First-principles data

1. Mg-substituted cubic BN (F-43m) ([Mg] = 5.3×10²¹ cm⁻³, 6.25% of B sites), periodic array of neutral dopants, at the undoped r2SCAN lattice, no spin-orbit coupling: TASK on r2SCAN geometries (remark: not checked against measurements) dopant scattering potential for holes (rms matrix element times cell volume, between states 1.23 Å⁻¹ apart and 0.47 eV from the band edge) 59 eV Å³
2. amorphous Ga-Zn oxide (Ga:Zn = 1:2), Zn atom (bonded to 4 O at 1.90 to 2.04 Å), defect-free, quenched sample 3: LAK on r2SCAN geometries (remark: such values missed their lab check; a learned potential made the glass) quadrupole coupling C_Q of ⁶⁷Zn -14.9 MHz
3. amorphous oxide with a metal composition of In:Ga:Zn = 10:1:1, O atom (neighbours Ga at 1.94 Å (which has 5 O), In at 2.06 Å (5 O), In at 2.11 Å (6 O)), defect-free, quenched sample 4, rearranged to a lower form, 1 eV broadening, energy scale calibrated to ZnO's measured peak: r2SCAN with a full core hole (remark: such values missed their lab check; a learned potential made the glass) onset of the O K-edge absorption (where the cross-section reaches 0.25 Mb) 531.21 eV, centroid of the O K-edge absorption (over 528 to 548 eV) 538.43 eV, peak energy of the O K-edge absorption (1st of 2 peaks) 534.3 eV, peak energy of the O K-edge absorption (2nd of 2 peaks) 541.2 eV
4. bare (101̄0) surface of wurtzite ZnO, reaction InMe2* → InMe* + Me* (further dissociation; following InMe3 → InMe2* + Me*; the grafted In is bonded to two O of the surface), 1.34 nm² cell: r2SCAN+rVV10 length of the new C-Zn bond in the product 1.97 Å
5. ZrSiO₄ [I4₁/amd], P atom occupying a Si lattice site next to an interstitial H atom (P_Si–Hᵢ), charge 0, Cs symmetry, local vibrational mode: the highest of 5, mainly a stretch of P-H: PBEsol at r2SCAN's lattice (remark: rough, as the stretch pulls hard on its neighbours) harmonic wavenumber 2481 cm-1
6. gas-phase dissociation SnH3(NHtBu) → SnH2(NHtBu) + H: CCSD(T)//ωB97X-D3(BJ) (remark: not checked against measurements) bond dissociation energy at 0 K 3.08 eV
7. bare Al(111) slab, C atom (in CO; bonded to O, and to Al of the surface) of the adsorbed product of the step W(CO)6 → W(CO)5* + CO*, coverage 0.91 per nm²: r2SCAN+rVV10 (remark: the product may have lower forms) bond length C-O 1.14 Å, bond length C-Al (to the surface) 2.02 Å, height above the adsorbate-free surface's top heavy atom 2.1 Å
8. CH₃ on CoSi(100) (Co/Si termination) precovered by N,N′-dimethylacetamidinate at 3.2 per nm², 1.56 nm² cell, Me-amd: N,N'-dimethylacetamidinate: rev-vdW-DF2 (remark: this method missed its lab check on clean surfaces; the layer has a lower arrangement that the search missed; the clean surface's cell may differ in width) change in adsorption energy from the clean surface (positive if weaker) 0.23 eV
9. monoclinic HfO₂, Nb atom occupying a Hf lattice site next to a vacancy on the O sublattice (Nb_Hf–V_O), charge -1, spin 1, on the O site with 4 Hf at a mean 2.20 Å, about C1 symmetry, nucleus: Hf with 6 O at 2.00 to 2.27 Å, 3.28 Å from the atom with the most spin: DFT-HSE06 (remark: hardly checked against measurements for such a metal; the isotropic part lacks core polarization) principal ¹⁷⁷Hf hyperfine value (smallest in size) -10.5 MHz, principal ¹⁷⁷Hf hyperfine value (middle in size) -10.8 MHz, principal ¹⁷⁷Hf hyperfine value (largest in size) -13.4 MHz
10. the gas-phase ligand exchange Ir(acac)(cod) + SiH(CH3)3 → IrH(cod) + Si(CH3)3(OC(CH3)(CHC(CH3)(O))), acac: acetylacetonate, cod: 1,5-cyclooctadiene: r2SCAN-D4//ωB97X-D3(BJ) (remark: not checked against measurements; one step's saddle wasn't found in DFT) transition-state enthalpy at 298 K (relative to the separated reactants, singlet path, step 2 of 2) 97.2 kJ/mol
11. hydrolytic cleavage of the tantalum–oxygen bond of the Ta₂O₅ model compound TaO(OH)₂-OTaO(OH)₂ by H₃O⁺ in aqueous acid, 4 further explicit waters, etchant at 1 mol/L, hydrolysis: ωB97M-V/SMD//B3LYP-D4 (remark: this method missed its lab check; includes the metal's uptake of water; the metal may hold too few waters; forms with a further bridge, which can be much lower, were left out) Gibbs energy of the reactant complex relative to the separated reactants (25 °C) -117.3 kJ/mol, Gibbs energy of the transition state relative to the separated reactants (Ta-O breaks, 25 °C) -52.7 kJ/mol, Gibbs energy of the product complex relative to the separated reactants (25 °C) -78.7 kJ/mol
12. rutile GeO₂ [P4₂/mnm], N atom occupying an O lattice site next to a vacancy on the O sublattice (N_O–V_O), charge 0, spin 1/2, about C2v symmetry, nucleus: O with 3 Ge at 1.88 to 1.92 Å, 3.52 Å from the atom with the most spin, mean of 2 alike: r2SCAN on HSE06 geometries (remark: this charge is never the stable one; in a test radical the isotropic part was over 25% off the all-electron value) isotropic ¹⁷O hyperfine coupling a -29.4 MHz, axial ¹⁷O hyperfine coupling b (A∥ = a + 2b) -2.69 MHz
13. the gas-phase protolysis Co(Me-amd)2 + N2H4 → Co(Me-amd)(NH2NH) + HMe-amd, HMe-amd: N,N'-dimethylacetamidine, Me-amd: N,N'-dimethylacetamidinate: ωB97X-D3(BJ) Co-N distance (reacting bond in the first reactant) 2.03 Å, Co-N Mayer bond order (reacting bond in the first reactant) 1.08, Hirshfeld charge on the Co in the first reactant 0.37 e, H-N distance (reacting bond in the second reactant) 1.02 Å, H-N Mayer bond order (reacting bond in the second reactant) 0.99
14. beta-Ga2O3 [C2/m], S on O's site next to interstitial H, on the O site with 3 Ga neighbours at a mean 1.91 Å, net spin 0 μB at charge +3 and 1 μB at charge +2: DD-r2SCAN (remark: a lower electronic state was found; one charge is never the lowest (negative U); the pair isn't bound at some charges; such values missed their lab check) relaxation energy (charge +3, from the geometry of charge +2) 3.19 eV
15. p(2×2) asymmetric-dimer model of clean Si(100), one impact of a neutral 25 eV Br atom, incident along the normal, on a line that passes 1.79 Å from Si at the top and 0.84 Å from Si 1.4 Å below the top, slab at 0 K: PBEsol molecular dynamics (remark: not checked against measurements; one trajectory, not a mean) greatest depth of the Br (below the host's highest atom, negative above it) 3.59 Å, greatest recoil energy of any of the slab's atoms 6.10 eV
16. splitting of the Si–Si bond of the SiGe model cluster SiF₃-Si(SiH₃)(GeH₃)₂ in water with OH⁻ as the etching species, 3 further explicit waters, etchant at 1 mol/L, associative path: PBE0-D3(BJ)/SMD//B3LYP-D4 (remark: this method missed its lab check; no saddle was found, so a constrained structure stands in for it) Gibbs energy of the first transition state relative to the separated reactants (Si-O forms and H transfer, 25 °C) 40.3 kJ/mol
17. α-cristobalite SiO2(101) with 4.9 F per nm², ligand transfer F* + AlH(CH3)2 → H* + AlF(CH3)2, which hands H to a top Si atom (originally bonded to 3 O and 1 F), 1.63 nm² cell: HSE06-D3(BJ)//r2SCAN+rVV10 (remark: r2SCAN+rVV10 missed its lab check on barriers; a higher saddle may lie on the way) activation barrier (from the adsorbed state) 0.18 eV, transition-state energy (relative to the separated reactants) -0.36 eV, reverse barrier (from the adsorbed products) 0.68 eV, overall barrier (largest rise from any state to a later one, desorption included) 0.53 eV
18. ScAl₃ [Pm3̄m], vacancy-mediated migration of Sb, on Al's site, paired with a vacancy of Al, rich limits set by the pure elements or spontaneous vacancies, ignoring other compounds: DFT-r2SCAN (remark: this method missed its lab check; diffusion in real samples may be far faster) activation energy of diffusion with equilibrium vacancies (Al-rich) 2.23 eV, activation energy of diffusion with equilibrium vacancies (Sc-rich) 1.58 eV
19. MgO, Al atom occupying a Mg lattice site next to a B atom occupying a Mg lattice site (Al_Mg–B_Mg), charge +1, Cs symmetry, local vibrational mode: the 2nd highest of 3: DFT-r2SCAN share of the mode's kinetic energy (on the defect's B) 0.57, share of the mode's kinetic energy (on an O 1.55 Å from the defect's B, the higher in share of 2 such) 0.09, share of the mode's kinetic energy (on an O 1.55 Å from the defect's B, the lower in share of 2 such) 0.05, share of the mode's kinetic energy (on an O 1.54 Å from the defect's B) 0.05, share of the mode's kinetic energy (on a Mg 2.54 Å from the defect's B) 0.02, angle of the motion from a ⟨111⟩ direction (for the defect's B) 19 degrees
20. gaseous Hacnac, name: 4-methylamino-3-penten-2-one: binary-encounter-Bethe (BEB) theory on G0W0 levels//ωB97X-D3(BJ) (remark: not checked against measurements) electron-impact ionization rate coefficient (Maxwellian electrons, kT = 2 eV) 6.7e-16 m³/s, electron-impact ionization rate coefficient (Maxwellian electrons, kT = 3 eV) 4.4e-15 m³/s, electron-impact ionization rate coefficient (Maxwellian electrons, kT = 5 eV) 2.6e-14 m³/s, electron-impact ionization rate coefficient (Maxwellian electrons, kT = 10 eV) 1.4e-13 m³/s
21. the aqueous cleavage of the Si-Si bond of Si(OH)3-SiH2PH2 (a cluster model of phosphorus-doped silicon) by F⁻, 3 further explicit waters, etchant at 1 mol/L, associative path: ωB97M-V/SMD//B3LYP-D4 (remark: this method missed its lab check; the change with temperature is unreliable) Gibbs energy barrier at 80 °C (largest rise from the reactants or any minimum reached first) 50.4 kJ/mol, log10 of the Eyring rate per bond in s⁻¹ (80 °C, 1 mol/L of etchant) 5.4
22. CoSi2 [Fm-3m], Y migration by the vacancy mechanism, on Co's site, paired with a vacancy of Co: RPBE on r2SCAN geometries (remark: the same calculation in r2SCAN missed its lab check) activation energy of diffusion at a fixed vacancy concentration 0.90 eV
23. aqueous [Y(C4H5O6)(H2O)6]²⁺, dodecahedral, singlet, ligand bound by 1 alcohol OH and 1 carboxyl O, protonated at alcohol O, carboxyl O and coordinated alcohol O; ligand, in any protonation state: L-tartrate: ωB97M-V/SMD//B3LYP-D4 with no outer waters intrinsic atomic orbital charge on Y 1.48 e, intrinsic atomic orbital charge on the L-tartrate ligand -0.57 e, mean intrinsic atomic orbital charge per water ligand 0.18 e, intrinsic atomic orbital charge on the most positive H 0.438 e
24. zinc-blende BN, migration of the Br interstitial, path: the lowest for long-range travel, charge +1: DFT-r2SCAN (remark: not checked against measurements) migration barrier 5.77 eV, migration volume (positive if pressure raises the barrier) 0.9 Å³, slope of the migration barrier with tensile biaxial strain in the (001) plane (minimum over orientations) -213 meV/%, slope of the migration barrier with tensile biaxial strain in the (001) plane (maximum over orientations) 60 meV/%, slope of the migration barrier with tensile strain under uniaxial stress along [110] (minimum over orientations) -150 meV/%, slope of the migration barrier with tensile strain under uniaxial stress along [110] (maximum over orientations) 179 meV/%
25. gaseous Ru(allyl), name: (allyl)ruthenium: G0W0@ωB97X-D3(BJ)//ωB97X-D3(BJ) (remark: not checked against measurements) binding energy of occupied level 13 (counted from the highest, with levels of like energy grouped) 15.7 eV, binding energy of occupied level 14 (counted from the highest, with levels of like energy grouped) 18.1 eV, binding energy of occupied level 15 (counted from the highest, with levels of like energy grouped) 21.1 eV, binding energy of occupied level 16 (counted from the highest, with levels of like energy grouped) 24.3 eV
26. adsorbate-free Ni(111) surface, ordered monolayer of the phosphonic acid C7H9O3P (R-PO(OH)2 → RPO3H* + ½ H2, R = benzyl), 4.81 molecules per nm², 2 per cell: rev-vdW-DF2 (remark: not checked against measurements) reaction energy per molecule (from the uncoated surface and the gas, negative if favourable) -1.74 eV, reaction energy per area (from the uncoated surface and the gas, negative if favourable) -8.3 eV/nm², work function of the uncoated surface 5.37 eV
27. gaseous Ge(OH)(dmamp), name: (1-dimethylamino-2-methyl-2-propoxo)(hydroxo)germanium: binary-encounter-Bethe (BEB) theory on G0W0 levels//ωB97X-D3(BJ) (remark: not checked against measurements) electron-impact ionization rate coefficient (Maxwellian electrons, kT = 2 eV) 7.7e-16 m³/s, electron-impact ionization rate coefficient (Maxwellian electrons, kT = 3 eV) 5.7e-15 m³/s, electron-impact ionization rate coefficient (Maxwellian electrons, kT = 5 eV) 3.6e-14 m³/s, electron-impact ionization rate coefficient (Maxwellian electrons, kT = 10 eV) 1.9e-13 m³/s
28. W adatom on Si-terminated tetragonal WSi₂(112) at an initial I coverage of 4.8 nm⁻², 1.24 nm² cell: RPBE//rev-vdW-DF2 (remark: the same calculation in rev-vdW-DF2 missed its lab check on clean surfaces) formation energy (against W(s)) 0.35 eV, change in adsorption energy from the clean surface (positive if weaker) -0.96 eV
29. gas-phase reaction Co(tmeda)Cl₂ + SiH₂Cl₂ → CoH(tmeda)Cl + SiHCl₃, tmeda: tetramethylethylenediamine: transition-state theory with Eckart tunneling on r2SCAN-D4//ωB97X-D3(BJ) (remark: not checked against measurements) log10 of the rate constant in cm³ molecule⁻¹ s⁻¹ (100 °C, high-pressure limit) -25.2, log10 of the rate constant in cm³ molecule⁻¹ s⁻¹ (200 °C, high-pressure limit) -23.3, log10 of the rate constant in cm³ molecule⁻¹ s⁻¹ (300 °C, high-pressure limit) -22.1, log10 of the rate constant in cm³ molecule⁻¹ s⁻¹ (400 °C, high-pressure limit) -21.2
30. regular Al-O bond in the near-interface region of Al₂O₃ on the As-terminated (001) surface of GaAs, 2.7 Å into the amorphous Al2O3 from interface 1, the upper As-terminated (001) face of GaAs against Al2O3, total charge 0, reaction: Al-O + H2 → Al-H + H-O: RPBE (remark: one path at one site in one model; the bonds that change differ from those named; not checked against measurements) forward barrier 1.16 eV, reverse barrier 0.64 eV, reaction energy (final less initial state) 0.52 eV
31. H_i in the interfacial region of Al₂O₃ on Ge(001), 2.2 Å into the amorphous Al2O3 from interface 2, the lower (001) face of Ge against Al2O3, bonded to 1 O at charge +1, bonded to 1 O at charge -1: HISS (remark: one site in one model; shallow levels aren't counted; the H stays a proton, with its electrons on the stack's own atoms) stable charge with the Fermi level at the VBM of Ge 1 e, stable charge with the Fermi level at the CBM of Ge -1 e
32. gaseous BEt3, name: triethylborane: G0W0@ωB97X-D3(BJ)//ωB97X-D3(BJ) binding energy of occupied level 7 (counted from the highest, with levels of like energy grouped) 15.6 eV